DFT results

At the DFT-HSE06 level, a near-interface Ge dangling-bond defect in HfO2/Ge(001) (three Ge neighbors) after substitution of B for the undercoordinated atom (0.6 Å deep in Ge, interface 2, bottom Ge(001)/HfO2 interface) (remark: one site in one model; this method missed its lab check) shows an isotropic hyperfine coupling constant A_iso of the 11B nucleus with the most spin density, charge state -1 of 127.0 MHz.

According to rev-vdW-DF2 on r²SCAN+rVV10 geometries, the reaction Hf-O + HBr → Hf-Br + H-O of one molecule with one Hf-O bond in non-crystalline HfSiO4 (minimum from a search over such bonds) (remark: the same calculation in r2SCAN+rVV10 missed its lab check on reaction energies; a learned potential made the glass; the search is unsure in glasses with a metal; the attacked bond doesn't fully break) has a ΔE_rxn (vs. free molecule + empty glass, negative = favourable) of -1.06 eV.

According to r²SCAN+rVV10, the band of the twist of BH2 bonded to C and Si (one mode per cell) at the reacting site after the step BH3(g) → BH2* + H* (at the two atoms of one dimer (bare Si and bare C)) on clean Si(001)-2×1 (2.4 nm² cell) (remark: the product may have lower forms) has a share of the assigned vibration in the band of 75 %.

According to DFT-r2SCAN, a Zn atom (with a share of the trapped electrons; neighbours O at 1.98, 2.03 and 2.08 Å; nearest metal Zn at 2.86 Å; 4.31 Å from the defect) at interstitial H (charge -1; as a hydroxyl; nearest metals In at 2.4 Å, In at 2.5 Å, Zn at 2.6 Å, Zn at 2.8 Å and In at 3.0 Å) in amorphous In-Zn-O with In:Zn = 1:3 (remark: not checked against measurements; a learned potential made the glass; it may ionize in a larger cell; metals trap two of the electrons, and in HSE06 such forms are almost never as stable as charge +1; without the cell's charged background, about 0.2 eV higher per unit of positive charge; with the core hole its sign may differ) has an initial-state Zn 1s core-level binding energy shift relative to the Zn average in the defect-free film of 0.70 eV and a change in the atom's initial-state Zn 1s binding energy on introducing the defect of 0.48 eV.

At the PW6B95-D3(BJ)//ωB97X-D3(BJ) level, the gas-phase protolysis SiH(N(CH3)2)3 + N2H4 → Si(N(CH3)2)3(NHNH2) + H2 shows a molar reaction enthalpy ΔrH at T = 298 K of -60.1 kJ/mol.

According to transition-state theory on r²SCAN+rVV10, the ligand transfer F* + SiBr(CH3)3 → Br* + SiF(CH3)3, which hands Br to a top Zn atom (originally bonded to 4 F and 1 O) on fluorinated wurtzite ZnO(10-10), with 11.9 F per nm² (1.34 nm² cell) (remark: this method missed its lab check on barriers; the barrier may be largely the molecule's release from another site; the surface is metastable, as it has a lower form) has a log10 of the rate constant (s⁻¹) from the adsorbed state at 150 °C of 6.0, a log10 of the rate constant (s⁻¹) from the adsorbed state at 250 °C of 7.2 and a log10 of the rate constant (s⁻¹) from the adsorbed state at 350 °C of 8.1.

According to HSE06 on r²SCAN geometries, a Ga atom (with a share of the trapped electrons; neighbours O at 1.89, 1.90 and 1.90 Å; nearest metal Ga at 2.44 Å; 3.6 Å from the defect) at interstitial H (charge -1; as a hydroxyl; nearest metals Ga at 2.4 Å, Ga at 2.5 Å, Ga at 2.6 Å, Ga at 2.6 Å and Ga at 2.9 Å) in amorphous Ga2O3 (a-Ga2O3) (remark: such values missed their lab check; a learned potential made the glass; metals trap two of the electrons; includes a lasting rearrangement of the glass) has a C_Q(⁷¹Ga) of -28.7 MHz and a η (EFG) of 0.37.

According to PBE0-D3(BJ)/SMD//B3LYP-D4, H3PO4-induced splitting of Al(OH)F(H2O)-NHAl(OH)2(H2O) (AlN model cluster) at its Al–N bond under aqueous conditions (plus 3 explicit H2O, etchant conc. 1 M, route beginning with attachment of the incoming group to the metal) (remark: this method missed its lab check; includes the metal's uptake of water; the metal may hold too few waters; forms with a further bridge, which can be much lower, were left out) has a G(reactant complex) − G(separated reactants) at 25 °C of -23.6 kJ/mol, a G_rel of the 1st TS (forming Al–O bond, 25 °C, zero at separated reactants) of -8.5 kJ/mol, a Gibbs free energy of the intermediate (bond intact, new non-water ligand on the metal) relative to the separated reactants at 25 °C of -68.0 kJ/mol and a relative Gibbs energy of the post-reaction complex (25 °C, separated reactants as zero) of -102.8 kJ/mol.

According to DFT-r2SCAN, an O atom (bonded to 2 In and 1 Ga at 1.78 to 2.13 Å) in amorphous In-Ga oxide (In:Ga = 1:2) (defect-free, quenched sample 3) (remark: such values missed their lab check; a learned potential made the glass) has a ¹⁷O NMR quadrupolar coupling parameter C_Q of 6.37 MHz and a η (EFG) of 0.23.

According to DFT-r2SCAN, a Ga atom (bonded to 4 O; 3.76 Å from the defect) at an O vacancy holding one H (charge -1; as H on metal; the missing O was bonded to 1 In and 3 Zn; nearest metals Zn at 1.7 Å, Zn at 1.9 Å, In at 2.0 Å, Zn at 2.1 Å and Zn at 3.3 Å) in amorphous In-Ga-Zn oxide (In:Ga:Zn = 3:1:2) (remark: such values missed their lab check; a learned potential made the glass; it may ionize in a larger cell; metals trap two of the electrons, and in HSE06 such forms are almost never as stable as charge +1) has a C_Q(⁷¹Ga) of -7.2 MHz and a η (EFG) of 0.78.

According to HSE06 on r²SCAN geometries, an O atom (of a hydroxyl; neighbours Ga at 1.88 Å (which has 5 O), Ga at 1.88 Å (4 O); H at 0.971 Å; 0.97 Å from the defect) at interstitial H (charge +1; as a hydroxyl; nearest metals Ga at 2.4 Å, Ga at 2.5 Å, Ga at 2.7 Å, Ga at 2.7 Å and In at 3.5 Å) in amorphous In-Ga-O with In:Ga = 1:5 (remark: such values missed their lab check; a learned potential made the glass; includes a lasting rearrangement of the glass) has a ¹⁷O NMR quadrupolar coupling parameter C_Q of 7.42 MHz and a η (EFG) of 0.71.

According to PBEsol ΔSCF on r²SCAN+rVV10 geometries, a C atom (in C10H9Co2O4; bonded to O and Co; one of 2 alike) of reacted dicobalt hexacarbonyl tert-butylacetylene (split into C10H9Co2O4 (on Ir), 2 × CO (on Ir) and H (on Ir)) on clean Ir(111) surface (coverage 0.63 × 10¹⁴ cm⁻²) (remark: its lab check passed, but had no case like this; other products may be lower) has a binding energy of the C 1s photoemission line (zero at the Fermi level, calibrated using one measured line) of 285.80 eV.

At the r²SCAN+rVV10//rev-vdW-DF2 level, the reaction Mo(PhEt)2* → Mo(PhEt)* + PhEt* on Mo(321) precovered with 5.4 CO per nm² (1.67 nm² cell, PhEt: ethylbenzene) (remark: the same calculation in rev-vdW-DF2 missed its lab check on clean surfaces' barriers; an adsorbate's ring lies on the surface, and has nearly left its metal) shows a reaction barrier measured from the adsorbed reactant of 0.52 eV.

At the RPBE//rev-vdW-DF2 level, the reaction Mo(cyclo[CCHCHCHCH])(Cp)* → Mo(Cp)* + cyclo[CCHCHCHCH]* on Mo/N-terminated β-Mo2N(001) (remark: this method puts whole depositions too far uphill; an adsorbate's ring lies on the surface, and has nearly left its metal) shows a reaction energy with each species adsorbed separately of -0.18 eV.

At the DFT-r2SCAN level, a pair made of substitutional magnesium on the silicon site and interstitial fluorine (Mg_Si–F_i) in 4H-silicon carbide [P63mc] (at the k site of Si, total magnetic moment 1 μ_B for q = 0 and 0 μ_B for q = -1) (remark: one vibration describes it poorly; such barriers missed their lab check, and real ones can be far lower) shows an activation barrier for capture of an electron at charge 0, Marcus model of 1.38 eV.

At the HISS level, an N dangling bond (backed by two Si) with S in place of the N near the interface of SiO2 on Si3N4 (4.4 Å into the a-Si3N4 from interface 1) (remark: one site in one model; not checked against measurements) shows a passivation reaction energy (negative if exothermic) exchanging atoms with orthorhombic S8 and N2 molecules (Fermi level at mid-gap of amorphous Si3N4) of -0.79 eV.